Within PET-MAD-S 1.6 (machine-learned potential), CaRhP in I41md is found to have a lowest zone-center optical phonon frequency (negative if imaginary) of 99.06 cm⁻¹.

Within r2SCAN+rVV10, MnFe2Ni3 in C2/m is found to have a DOS within ~0.2 eV of EF of 0.896 states/eV per atom, a spin polarisation near the Fermi level of -67.65 % and a largest single-site spin moment (m_max) of 3.616 Bohr magnetons.

A Ti_Zr center (site 2 of 2) in HfN4SrZr2 in R3m (1-in-8 replacement) was studied in r2SCAN+SOC, where its DOS within ~0.4 eV of EF equals 0.247 states/eV per atom.

Within MS-B86bl, the (010) Al2As3B surface in Imm2 (11.4 Å thin film) is found to have a calculated bandgap energy of 0.82 eV.

Within HSE06, a Vac_Na^{×} center (16-fold site) in AuNa2Sn3 in P63/mmc (24-atom simulation cell, with respect to the elemental phases) (remark: doubtful: it includes the strain energy of another functional's geometry) is found to have a formation energy E_f of 0.99 eV.

A neutral W-on-Y antisite in YWO4 in Cmmm (24-atom cell, from the pure elements) was studied in PBEsol, where its formation energy E_f equals 5.45 eV.

The (001) surface of Sc3BiTe2 in Immm (6.2 Å film) was studied in PBEsol, where its DOS within ~0.2 eV of EF equals 0.619 states/eV per atom.

Within r2SCAN, GdO6Sc2Y in Pmn21 is found to have a Voigt-Reuss-Hill Poisson ratio ν_VRH of 0.286, a polycrystalline longitudinal sound velocity of 7.152 km/s, a polycrystalline shear wave velocity of 3.918 km/s and a Debye temperature from elastic constants of 562.2 K.

In substituting for Sn in AgCu4Sn in F-43m (1 in 4) was studied in r2SCAN, where its a equals 6.978 Å, its average distance from the dopant site to its 16 nearest neighbors equals 2.920 Å and its relative change in volume per atom equals 0.048 %.

A Sb_Sn center in GeO5SnSr in C2/c (1-in-4 replacement) was studied in LDA (remark: doubtful: it includes the strain energy of another functional's geometry), where its substitution energy equals 1.77 eV.

A Cr_W center (site 2 of 3) in MoNbW6 in Cmmm (1-in-24 replacement) was studied in r2SCAN+rVV10, where its DOS within ~0.4 eV of EF equals 0.403 states/eV per atom.

A N_O center in Ca4O6Pd in R-3c (1-in-24 replacement) was studied in r2SCAN+D3(BJ)-ATM (remark: doubtful: it includes the strain energy of another functional's geometry), where its substitution energy equals 4.65 eV.

Within HSE12s, the (100) RuSb2Y surface in P4/nmm (13.0 Å thin film) is found to have a DOS within ~0.2 eV of EF of 0.337 states/eV per atom.

Within PBEsol, an Al_Co center in Co2Ge2ScZn in P-3m1 (1-in-12 replacement) is found to have a DOS within ~0.4 eV of EF of 0.662 states/eV per atom.

Ba2BiCu2S5 in C2/m was studied in r2SCAN+D3(BJ)-ATM, where its DOS within ~0.2 eV of EF equals 0.490 states/eV per atom.

Ir2LaSbSn in P4/nmm was studied in PBEsol, where its lowest zone-center optical phonon frequency (negative if imaginary) equals 42.94 cm⁻¹.